With r²SCAN+rVV10, we obtain for the etch step (*O)SiF3 + HF(g) + NH3(g) → *OH + NH3(g) + SiF4(g) (HF breaking the last Si-O back bond, with NH3 as the proton's relay; once the site has reacted with 2 HF) on non-crystalline SiO2 with free OH at an areal density of 1.4 nm⁻² (at the Si that starts bonded to F at 1.56, F at 1.57, F at 1.58 and O at 1.59 Å, whose 1.59 Å bond breaks, 1.45 nm² cell) (remark: this method missed its lab check on barriers; a barrierless path may exist; a higher saddle may lie on the way; one patch of a glass that a learned potential made; one site of one small amorphous model; the saddle covers only a later part of the step; the surface is metastable, as it has a lower form) a forward barrier from the starting geometry of the path of 0.49 eV, a barrier height relative to the separated reactants of -1.18 eV and an overall activation energy (maximum energy rise from any state to any later state, desorption included) of 1.71 eV.